Relaxed structures from a DFT study of these cases:
- an S vacancy with added 2 F near the interface of amorphous HfO2 on monolayer WS2
- an S vacancy near the interface of amorphous HfO2 on monolayer WS2

They can include metastable forms and reference structures, such as a clean host or a free molecule. Learned potentials proposed many of the starting structures, and made any amorphous part.

A periodic cell (F2H8Hf46O96S31W16, charge -4, net moment 2 μB), relaxed in r2SCAN+rVV10:
199
Lattice="12.6808 0 0 0 10.9819 0 0 0 19.6542" pbc="T T T"
S 4.044 1.512 1.22
S 0.897 6.954 1.344
S 2.466 9.7 1.254
S 0.833 1.512 1.364
S 2.542 4.203 1.439
S 4.087 6.987 1.366
S 7.287 7.002 1.423
S 10.41 6.988 1.449
S 11.941 9.781 1.388
S 7.24 1.479 1.516
S 10.447 1.549 1.459
S 5.646 4.219 1.464
S 8.849 4.238 1.507
S 11.981 4.228 1.456
S 8.795 9.812 1.508
S 5.687 9.884 1.497
W 2.486 0.582 2.758
W 2.505 6.09 2.937
W 0.893 8.81 2.866
W 4.04 8.849 2.893
W 12.009 0.607 3.007
W 5.469 0.779 3.021
W 4.11 3.15 2.986
W 0.927 3.305 2.977
W 7.248 3.341 3.044
W 5.671 6.123 2.972
W 8.833 6.087 3.036
W 12.032 6.09 2.982
W 7.209 8.781 3.013
W 10.416 8.831 2.985
W 8.93 0.677 3.067
W 10.429 3.307 3.076
S 2.464 9.777 4.387
S 1.062 1.464 4.494
S 2.557 4.213 4.512
S 5.635 4.293 4.545
S 0.956 7.025 4.497
S 4.06 7.045 4.492
S 8.802 9.737 4.533
S 12.047 9.704 4.493
S 5.568 9.832 4.514
S 7.226 1.504 4.606
F 4.52 1.857 4.638
S 8.823 4.268 4.628
S 12.065 4.266 4.569
S 7.225 6.995 4.593
S 10.448 7.009 4.563
S 10.489 1.501 4.703
F 3.364 0.333 6.226
H 9.001 10.11 6.653
H 11.481 7.506 6.786
H 9.026 3.378 7.164
O 12.048 10.688 7.279
O 12.139 2.569 7.419
H 6.355 5.42 7.439
O 12.249 7.547 7.374
O 9.294 10.669 7.389
Hf 10.813 1.176 7.475
O 2.798 2.525 7.49
O 6.83 6.25 7.613
O 1.587 4.829 7.696
O 3.735 6.472 7.769
O 5.463 3.841 7.898
O 4.456 9.688 7.946
O 8.99 2.807 7.953
O 2.033 9.701 8.006
Hf 3.25 0.574 8.11
O 5.321 1.06 8.298
Hf 3.641 4.518 8.305
O 11.076 4.974 8.379
Hf 0.124 9.311 8.403
Hf 1.088 2.917 8.456
O 7.672 8.912 8.548
Hf 0.149 5.867 8.598
Hf 6.733 2.554 8.687
Hf 3.361 8.146 8.666
Hf 6.095 10.163 8.898
O 1.373 7.503 9.139
O 1.208 1.07 9.206
O 7.633 0.631 9.297
Hf 7.308 6.963 9.321
O 10.546 0.712 9.419
Hf 9.224 10.01 9.418
O 9.234 6.41 9.49
O 10.826 8.808 9.48
O 7.591 4.408 9.63
Hf 9.713 4.368 9.655
O 5.435 7.999 9.657
O 3.006 3.186 9.812
O 0.62 4.285 9.949
O 3.3 0.116 10.297
O 3.872 5.462 10.253
O 0.54 9.727 10.383
O 12.294 6.544 10.537
O 6.091 2.499 10.569
O 11.231 3.165 10.631
O 3.17 8.247 10.799
O 5.929 10.521 10.839
O 8.554 8.5 10.917
O 8.686 2.616 11.036
Hf 10.328 7.33 10.995
Hf 1.372 0.525 11.127
O 6.633 6.176 11.204
Hf 0.979 7.973 11.214
Hf 10.454 1.51 11.316
Hf 4.744 6.925 11.324
O 10.36 5.31 11.436
O 9.015 10.881 11.354
Hf 7.249 1.019 11.456
Hf 3.125 3.999 11.587
Hf 6.985 4.111 11.616
Hf 12.304 4.662 11.696
Hf 4.14 10.146 11.847
O 1.625 5.36 12.056
O 12.19 0.739 12.193
O 1.925 2.258 12.17
O 11.756 8.268 12.194
O 5.064 4.162 12.413
O 5.332 8.567 12.54
O 2.17 10.205 12.495
Hf 8.386 9.255 12.814
O 4.646 0.56 13.1
O 7.011 2.37 13.086
O 8.342 4.627 13.091
O 9.415 7.354 13.053
O 1.653 7.844 13.069
O 3.886 6.475 13.177
O 7.26 10.829 13.226
O 9.944 1.664 13.312
O 12.422 3.55 13.428
O 10.08 9.8 13.57
O 12.309 6.127 13.703
O 2.927 3.981 13.789
Hf 1.926 6.045 14.049
Hf 11.328 0.336 14.135
Hf 11.19 7.913 14.121
Hf 1.456 2.556 14.18
Hf 8.67 2.957 14.333
O 6.164 5.92 14.256
Hf 8.193 6.243 14.444
Hf 5.148 7.7 14.37
O 7.319 8.27 14.438
Hf 1.744 9.421 14.411
Hf 6.016 0.839 14.489
Hf 4.789 4.434 14.536
O 12.391 9.565 14.584
O 1.862 0.506 14.7
O 3.682 9.049 14.892
O 4.922 2.453 15.187
Hf 11.697 4.743 15.222
O 10.13 6.12 15.193
O 12.577 1.716 15.371
O 1.075 4.544 15.377
O 1.465 7.509 15.419
O 10.324 3.223 15.498
O 7.94 4.48 15.55
O 3.583 5.829 15.531
O 7.657 1.736 15.587
O 5.831 10.256 15.722
O 10.34 0.488 15.814
O 10.078 8.649 15.903
O 2.393 2.561 16.149
O 5.378 7.754 16.385
O 12.122 6.498 16.482
O 8 6.882 16.522
O 5.429 4.466 16.629
Hf 1.417 0.684 16.747
Hf 7.212 8.827 16.657
O 1.776 9.639 16.677
Hf 4.045 9.48 16.897
Hf 11.353 2.046 17.065
O 8.224 10.469 17.131
Hf 4.354 2.421 17.155
O 11.959 4.044 17.193
Hf 10.312 7.073 17.172
O 3.472 0.492 17.319
Hf 1.365 3.957 17.342
Hf 0.968 7.703 17.308
O 12.21 0.087 17.43
Hf 7.35 5.013 17.381
Hf 10.398 10.147 17.377
Hf 3.947 5.971 17.517
Hf 7.85 1.476 17.564
O 3.188 7.887 17.811
O 5.915 1.538 17.927
O 1.771 5.897 17.878
O 0.674 2.177 18.018
O 11.744 8.44 17.951
O 7.984 3.365 18.137
O 3.385 3.982 18.068
O 9.873 1.198 18.181
O 9.308 5.595 18.243
O 5.802 9.295 18.182
O 9.1 8.487 18.289
O 5.819 6.031 18.52
H 9.663 4.885 18.792
H 5.953 9.885 18.939
H 8.989 8.433 19.248
H 6.011 6.608 19.273

A periodic cell (F2H8Hf46O96S31W16, charge -3, net moment 1 μB), relaxed in r2SCAN+rVV10:
199
Lattice="12.6808 0 0 0 10.9819 0 0 0 19.6542" pbc="T T T"
S 4.249 1.455 1.269
S 2.689 9.646 1.304
S 1.065 1.451 1.388
S 1.12 6.889 1.392
S 4.291 6.949 1.423
S 10.633 6.921 1.449
S 7.473 6.969 1.449
S 12.187 9.71 1.403
S 7.429 1.434 1.51
S 10.628 1.474 1.51
S 2.774 4.153 1.49
S 5.848 4.174 1.485
S 9.061 4.184 1.495
S 12.226 4.17 1.464
S 9.043 9.727 1.487
S 5.899 9.826 1.517
W 2.706 0.513 2.807
W 1.116 8.746 2.909
W 4.261 8.803 2.943
W 12.233 0.531 3.015
W 5.694 0.723 3.049
W 4.34 3.094 3.03
W 1.149 3.243 3.009
W 7.466 3.293 3.044
W 2.723 6.036 2.992
W 9.04 6.033 3.028
W 12.241 6.013 3.002
W 5.875 6.069 3
W 7.461 8.784 3.028
W 10.648 8.767 2.99
W 9.065 0.542 3.06
W 10.65 3.294 3.071
S 2.684 9.715 4.441
S 1.249 1.398 4.521
S 1.151 6.956 4.54
S 4.285 6.995 4.539
S 12.264 9.649 4.517
S 10.657 1.442 4.636
S 7.448 1.465 4.617
S 2.777 4.15 4.559
S 5.872 4.239 4.573
S 9.043 4.216 4.618
S 12.278 4.2 4.59
S 10.65 6.94 4.561
S 7.446 6.964 4.586
S 9.057 9.657 4.559
S 5.802 9.786 4.556
F 4.758 1.802 4.683
F 3.397 0.387 6.227
H 8.985 10.098 6.682
H 11.4 7.519 6.806
H 8.988 3.402 7.169
O 11.932 10.68 7.254
O 12.073 2.571 7.379
H 6.284 5.432 7.447
O 12.19 7.566 7.361
O 9.181 10.73 7.386
Hf 10.733 1.193 7.502
O 2.709 2.535 7.477
O 6.765 6.267 7.59
O 1.513 4.844 7.679
O 3.658 6.495 7.756
O 8.94 2.812 7.943
O 5.386 3.859 7.887
O 4.388 9.707 7.942
O 1.96 9.735 7.974
Hf 3.182 0.598 8.114
O 5.253 1.08 8.305
Hf 3.564 4.539 8.298
Hf 1.006 2.933 8.446
O 11.012 4.989 8.367
Hf 0.054 9.334 8.394
O 7.609 8.93 8.538
Hf 0.083 5.887 8.595
Hf 6.659 2.574 8.687
Hf 3.289 8.168 8.655
Hf 6.028 10.182 8.892
O 1.3 7.536 9.125
O 1.118 1.087 9.199
O 7.567 0.655 9.3
Hf 7.239 6.983 9.305
O 10.495 0.723 9.429
Hf 9.152 10.029 9.425
O 9.164 6.426 9.482
O 10.752 8.824 9.464
O 7.527 4.416 9.614
O 5.367 8.014 9.644
Hf 9.648 4.387 9.652
O 2.935 3.197 9.797
O 0.553 4.306 9.938
O 3.797 5.477 10.241
O 3.224 0.136 10.288
O 0.465 9.749 10.37
O 12.23 6.564 10.533
O 6.02 2.519 10.567
O 11.168 3.18 10.622
O 3.102 8.265 10.787
O 5.858 10.539 10.831
O 8.487 8.52 10.909
O 8.62 2.636 11.039
Hf 10.259 7.347 10.987
Hf 1.296 0.544 11.122
O 6.564 6.19 11.184
Hf 0.909 7.999 11.205
Hf 10.387 1.533 11.326
Hf 4.674 6.94 11.312
O 10.294 5.326 11.427
O 8.951 10.901 11.352
Hf 7.179 1.038 11.452
Hf 3.058 4.007 11.576
Hf 6.919 4.131 11.607
Hf 12.239 4.678 11.691
Hf 4.069 10.163 11.837
O 1.56 5.364 12.049
O 12.122 0.754 12.202
O 1.854 2.273 12.162
O 11.684 8.289 12.187
O 4.997 4.182 12.403
O 5.259 8.581 12.531
O 2.096 10.217 12.483
Hf 8.319 9.272 12.808
O 9.345 7.37 13.044
O 4.572 0.575 13.093
O 6.939 2.388 13.082
O 8.273 4.645 13.085
O 1.581 7.856 13.059
O 3.816 6.491 13.167
O 7.189 10.845 13.217
O 9.876 1.678 13.317
O 12.349 3.56 13.421
O 10.011 9.816 13.572
O 12.239 6.138 13.686
O 2.862 3.99 13.781
Hf 1.859 6.055 14.035
Hf 11.258 0.348 14.14
Hf 11.122 7.926 14.111
Hf 1.386 2.568 14.172
O 6.094 5.937 14.25
Hf 8.6 2.975 14.326
Hf 8.122 6.259 14.434
Hf 5.075 7.715 14.359
O 7.248 8.29 14.431
Hf 1.675 9.435 14.399
Hf 5.945 0.856 14.477
Hf 4.723 4.445 14.523
O 12.322 9.574 14.589
O 1.789 0.518 14.697
O 3.613 9.067 14.885
O 4.857 2.47 15.185
Hf 11.627 4.754 15.206
O 10.058 6.132 15.182
O 12.508 1.729 15.373
O 1.005 4.554 15.365
O 1.411 7.522 15.407
O 10.251 3.238 15.499
O 7.869 4.495 15.545
O 3.516 5.839 15.52
O 7.588 1.75 15.58
O 5.764 10.277 15.716
O 10.264 0.505 15.822
O 9.997 8.669 15.902
O 2.324 2.57 16.146
O 12.054 6.524 16.45
O 5.31 7.774 16.381
O 7.926 6.897 16.511
O 5.359 4.482 16.635
Hf 7.145 8.848 16.633
Hf 1.346 0.697 16.745
O 1.71 9.652 16.676
Hf 3.973 9.491 16.889
Hf 11.283 2.063 17.064
Hf 4.289 2.432 17.147
O 11.888 4.066 17.188
Hf 10.242 7.083 17.153
O 8.149 10.487 17.162
O 3.404 0.507 17.327
Hf 1.293 3.968 17.328
Hf 0.899 7.715 17.286
O 12.139 0.1 17.434
Hf 7.278 5.033 17.372
Hf 10.326 10.159 17.376
Hf 3.877 5.978 17.5
Hf 7.792 1.505 17.553
O 3.125 7.895 17.819
O 5.857 1.556 17.934
O 1.697 5.908 17.869
O 0.6 2.194 18.023
O 11.674 8.446 17.951
O 7.915 3.393 18.15
O 3.314 3.99 18.065
O 9.809 1.226 18.2
O 9.237 5.621 18.248
O 5.733 9.32 18.178
O 9.028 8.485 18.278
O 5.753 6.06 18.523
H 9.6 4.879 18.746
H 5.923 10.018 18.822
H 5.926 6.742 19.184
H 8.91 8.378 19.229

A periodic cell (F2H8Hf46O96S31W16, charge -2), relaxed in r2SCAN+rVV10:
199
Lattice="12.6808 0 0 0 10.9819 0 0 0 19.6542" pbc="T T T"
S 2.265 9.648 1.276
S 0.642 1.477 1.387
S 3.892 1.507 1.384
S 2.319 4.183 1.434
S 0.693 6.912 1.383
S 3.902 6.945 1.391
S 11.742 9.748 1.419
S 7.041 1.48 1.547
S 5.489 4.223 1.466
S 8.647 4.236 1.543
S 11.789 4.198 1.485
S 7.085 7.03 1.505
S 10.207 6.966 1.493
S 5.477 9.809 1.483
S 8.607 9.786 1.527
S 10.2 1.516 1.554
W 2.287 0.494 2.784
W 0.698 8.774 2.897
W 3.839 8.809 2.921
W 11.823 0.568 3.033
W 0.739 3.274 3.006
W 3.918 3.291 3.011
W 2.312 6.034 2.957
W 11.824 6.048 3.017
W 5.471 6.084 3.006
W 10.216 8.81 3.027
W 5.354 0.637 3.062
W 8.645 0.598 3.118
W 7.048 3.335 3.082
W 10.235 3.331 3.111
W 8.635 6.079 3.082
W 7.013 8.853 3.058
S 2.27 9.736 4.435
S 0.881 1.416 4.513
F 4.269 1.861 4.486
S 0.76 6.984 4.513
S 3.856 7.006 4.519
S 11.854 9.68 4.526
S 6.995 1.496 4.643
S 2.33 4.205 4.553
S 11.88 4.237 4.606
S 5.445 4.287 4.586
S 7.014 7.018 4.604
S 10.255 6.985 4.609
S 8.62 9.703 4.606
S 5.344 9.763 4.584
S 10.281 1.483 4.682
S 8.629 4.256 4.665
F 3.393 0.3 6.182
H 8.995 10.084 6.71
H 11.386 7.507 6.969
H 9.103 3.393 7.183
O 12.095 10.677 7.252
O 12.197 2.552 7.357
O 12.257 7.546 7.385
O 9.353 10.673 7.385
Hf 10.864 1.167 7.511
O 2.847 2.51 7.453
H 6.425 5.404 7.477
O 6.918 6.239 7.585
O 1.646 4.828 7.672
O 3.799 6.474 7.744
O 9.052 2.784 7.94
O 5.521 3.842 7.87
O 4.517 9.683 7.917
O 2.089 9.696 7.981
Hf 3.302 0.561 8.087
O 5.377 1.056 8.267
Hf 3.699 4.523 8.302
Hf 1.139 2.911 8.426
O 11.13 4.964 8.36
Hf 0.179 9.314 8.402
O 7.734 8.916 8.526
Hf 0.206 5.86 8.596
Hf 6.785 2.553 8.684
Hf 3.421 8.144 8.653
Hf 6.15 10.161 8.89
O 1.429 7.506 9.111
O 1.255 1.067 9.182
O 7.691 0.635 9.286
Hf 7.371 6.963 9.308
O 10.627 0.7 9.427
Hf 9.278 10.004 9.429
O 9.297 6.412 9.482
O 10.881 8.809 9.472
O 7.651 4.406 9.611
O 5.495 8 9.639
Hf 9.773 4.37 9.657
O 3.053 3.186 9.786
O 0.673 4.279 9.925
O 3.937 5.459 10.236
O 3.354 0.11 10.265
O 0.599 9.727 10.372
O 12.356 6.541 10.529
O 6.142 2.504 10.559
O 11.293 3.161 10.62
O 3.229 8.243 10.783
O 5.988 10.525 10.825
O 8.612 8.503 10.905
O 8.747 2.622 11.029
Hf 10.389 7.328 10.991
Hf 1.427 0.53 11.111
O 6.694 6.18 11.185
Hf 1.041 7.971 11.2
Hf 10.518 1.515 11.326
Hf 4.803 6.925 11.314
O 9.079 10.887 11.348
Hf 7.307 1.026 11.444
O 10.424 5.307 11.429
Hf 3.187 3.99 11.57
Hf 7.045 4.119 11.604
Hf 12.37 4.656 11.685
Hf 4.197 10.153 11.826
O 1.693 5.356 12.035
O 12.253 0.739 12.196
O 1.984 2.26 12.155
O 11.818 8.271 12.184
O 5.127 4.177 12.402
O 5.389 8.571 12.525
O 2.231 10.216 12.478
Hf 8.454 9.265 12.802
O 9.478 7.362 13.044
O 4.703 0.58 13.067
O 7.073 2.381 13.073
O 8.396 4.643 13.086
O 1.716 7.847 13.052
O 3.954 6.48 13.178
O 7.319 10.835 13.206
O 10.009 1.671 13.315
O 12.486 3.549 13.421
O 10.143 9.808 13.572
O 12.375 6.128 13.69
O 2.992 3.983 13.773
Hf 1.988 6.045 14.031
Hf 11.39 0.341 14.14
Hf 11.258 7.919 14.107
Hf 1.524 2.557 14.168
Hf 8.74 2.976 14.315
O 6.228 5.933 14.268
Hf 8.258 6.255 14.439
Hf 5.212 7.715 14.355
O 7.385 8.285 14.429
Hf 1.808 9.429 14.389
Hf 6.071 0.859 14.451
Hf 4.851 4.444 14.521
O 12.457 9.57 14.585
O 1.936 0.512 14.696
O 3.746 9.058 14.874
O 4.996 2.469 15.184
Hf 11.764 4.748 15.21
O 10.194 6.133 15.186
O 12.651 1.718 15.374
O 1.14 4.543 15.367
O 1.544 7.514 15.401
O 10.387 3.231 15.5
O 3.638 5.818 15.531
O 7.724 1.744 15.558
O 8.014 4.494 15.554
O 5.901 10.271 15.683
O 10.403 0.498 15.828
O 10.144 8.67 15.913
O 2.475 2.567 16.146
O 5.442 7.776 16.389
O 12.193 6.506 16.46
O 8.062 6.913 16.533
O 5.492 4.471 16.646
Hf 7.267 8.863 16.604
Hf 1.492 0.691 16.742
O 1.849 9.646 16.667
Hf 4.098 9.483 16.873
Hf 11.429 2.055 17.061
Hf 4.434 2.425 17.146
O 12.031 4.052 17.195
Hf 10.386 7.082 17.155
O 8.289 10.472 17.184
O 3.545 0.5 17.333
Hf 1.438 3.96 17.329
Hf 1.041 7.706 17.283
O 12.284 0.098 17.446
Hf 7.407 5.034 17.37
Hf 10.48 10.149 17.384
Hf 7.941 1.504 17.517
Hf 4.005 5.969 17.506
O 3.264 7.895 17.824
O 6.002 1.516 17.933
O 1.839 5.9 17.89
O 0.758 2.187 18.028
O 11.843 8.439 17.951
O 3.456 3.972 18.092
O 9.946 1.236 18.198
O 8.017 3.386 18.161
O 9.382 5.604 18.249
O 5.867 9.399 18.16
O 9.242 8.498 18.337
O 5.869 6.062 18.539
H 6.052 10.248 18.588
H 9.769 4.829 18.671
H 6.063 6.792 19.143
H 9.193 8.335 19.285

A periodic cell (F2H8Hf46O96S31W16, charge -2), relaxed in r2SCAN+rVV10:
199
Lattice="12.6808 0 0 0 10.9819 0 0 0 19.6542" pbc="T T T"
S 4.08 1.459 1.408
S 7.328 1.455 1.395
S 2.464 4.185 1.433
S 5.638 4.168 1.444
S 4.072 6.923 1.413
S 0.887 6.952 1.417
S 5.685 9.621 1.379
S 2.481 9.744 1.418
S 0.913 1.429 1.492
S 10.441 1.472 1.537
S 8.848 4.184 1.514
S 11.987 4.184 1.482
S 7.27 6.917 1.466
S 10.411 6.933 1.476
S 8.841 9.716 1.495
S 11.984 9.73 1.452
W 5.698 0.486 2.826
W 2.543 0.582 3.024
W 7.222 3.248 3.012
W 0.906 3.282 3.04
W 4.027 3.272 2.994
W 2.482 6.035 2.975
W 5.646 6.005 3
W 12.011 6.032 3.023
W 0.909 8.787 2.972
W 4.084 8.779 2.951
W 7.224 8.755 2.998
W 10.431 8.769 3.021
W 12.01 0.536 3.075
W 8.829 0.559 3.052
W 10.427 3.292 3.092
W 8.827 6.021 3.053
F 3.674 1.798 4.398
S 0.936 6.966 4.548
S 4.067 6.962 4.532
S 2.509 9.684 4.522
S 5.611 9.758 4.514
S 0.954 1.445 4.606
S 7.104 1.415 4.551
S 2.493 4.239 4.565
S 5.617 4.162 4.566
S 8.784 4.186 4.616
S 12.03 4.227 4.621
S 7.206 6.945 4.578
S 10.424 6.944 4.597
S 8.804 9.661 4.554
S 12.029 9.653 4.57
S 10.405 1.448 4.663
F 3.541 0.306 6.223
H 8.987 10.091 6.696
H 11.364 7.516 6.945
H 9.056 3.4 7.182
O 12.029 10.682 7.262
O 12.146 2.558 7.358
O 12.226 7.556 7.379
O 9.283 10.698 7.385
Hf 10.807 1.179 7.523
O 2.775 2.49 7.456
H 6.364 5.416 7.468
O 6.855 6.249 7.585
O 1.595 4.826 7.672
O 3.743 6.481 7.748
O 9.006 2.797 7.944
O 5.46 3.844 7.874
O 2.04 9.717 7.971
O 4.471 9.679 7.952
Hf 3.261 0.568 8.109
O 5.332 1.063 8.299
Hf 3.643 4.533 8.307
Hf 1.082 2.911 8.437
O 11.085 4.972 8.363
Hf 0.132 9.325 8.409
O 7.687 8.918 8.534
Hf 0.158 5.867 8.597
Hf 6.732 2.562 8.694
Hf 3.37 8.147 8.665
Hf 6.108 10.168 8.899
O 1.378 7.518 9.114
O 1.182 1.073 9.202
O 7.646 0.646 9.296
Hf 7.317 6.963 9.31
O 10.575 0.71 9.437
Hf 9.228 10.013 9.432
O 9.247 6.421 9.481
O 10.833 8.819 9.47
O 7.597 4.42 9.615
Hf 9.721 4.381 9.659
O 5.447 7.991 9.652
O 3.005 3.189 9.787
O 0.629 4.291 9.933
O 3.878 5.469 10.238
O 3.3 0.124 10.276
O 0.552 9.731 10.379
O 12.303 6.549 10.528
O 6.09 2.516 10.568
O 11.244 3.172 10.62
O 3.178 8.249 10.792
O 5.94 10.53 10.833
O 8.565 8.514 10.908
O 8.695 2.635 11.032
Hf 10.337 7.338 10.992
Hf 1.369 0.537 11.126
O 6.647 6.187 11.197
Hf 0.99 7.973 11.206
Hf 10.462 1.53 11.332
Hf 4.754 6.927 11.325
Hf 7.255 1.035 11.45
O 10.37 5.317 11.432
O 9.027 10.898 11.352
Hf 3.127 3.999 11.572
Hf 6.992 4.128 11.611
Hf 12.316 4.667 11.689
Hf 4.146 10.162 11.832
O 1.638 5.372 12.04
O 12.197 0.749 12.204
O 1.927 2.272 12.16
O 11.765 8.278 12.186
O 5.068 4.193 12.404
O 5.337 8.58 12.528
O 2.181 10.224 12.488
Hf 8.399 9.277 12.804
O 9.423 7.372 13.045
O 4.652 0.594 13.067
O 7.018 2.393 13.079
O 8.344 4.649 13.092
O 1.656 7.858 13.061
O 3.897 6.494 13.19
O 7.271 10.85 13.213
O 9.951 1.684 13.319
O 12.428 3.56 13.424
O 10.09 9.819 13.57
O 12.318 6.138 13.694
O 2.932 3.995 13.777
Hf 1.93 6.057 14.038
Hf 11.333 0.352 14.142
Hf 11.2 7.928 14.109
Hf 1.464 2.57 14.175
Hf 8.678 2.983 14.329
O 6.168 5.948 14.271
Hf 8.2 6.265 14.437
Hf 5.16 7.734 14.362
O 7.33 8.297 14.429
Hf 1.745 9.44 14.395
Hf 6.016 0.874 14.455
Hf 4.79 4.461 14.525
O 12.395 9.579 14.592
O 1.87 0.523 14.701
O 3.681 9.064 14.876
O 4.932 2.482 15.187
Hf 11.704 4.76 15.213
O 10.135 6.143 15.188
O 12.589 1.731 15.382
O 1.079 4.555 15.373
O 1.481 7.524 15.409
O 10.328 3.244 15.505
O 3.572 5.828 15.539
O 7.656 1.766 15.582
O 7.951 4.505 15.556
O 5.84 10.273 15.661
O 10.339 0.514 15.825
O 10.076 8.681 15.907
O 2.407 2.576 16.155
O 5.384 7.79 16.397
O 12.127 6.521 16.464
O 7.999 6.92 16.521
O 5.428 4.486 16.648
Hf 7.214 8.879 16.602
Hf 1.421 0.701 16.749
O 1.778 9.656 16.675
Hf 4.032 9.493 16.871
Hf 11.362 2.07 17.066
Hf 4.366 2.436 17.146
O 11.967 4.067 17.201
Hf 10.314 7.092 17.156
O 8.222 10.503 17.171
O 3.479 0.51 17.328
Hf 1.371 3.971 17.336
Hf 0.969 7.718 17.287
O 12.211 0.11 17.45
Hf 7.339 5.056 17.368
Hf 10.402 10.165 17.371
Hf 7.87 1.528 17.549
Hf 3.939 5.982 17.509
O 3.199 7.909 17.834
O 1.771 5.912 17.896
O 5.925 1.523 17.955
O 0.687 2.198 18.041
O 11.757 8.451 17.959
O 3.393 3.985 18.092
O 5.799 9.464 18.129
O 9.877 1.256 18.202
O 7.941 3.413 18.172
O 9.31 5.622 18.251
O 9.128 8.503 18.295
O 5.807 6.083 18.537
H 5.973 10.344 18.499
H 9.685 4.85 18.691
H 5.995 6.801 19.154
H 9.025 8.415 19.248
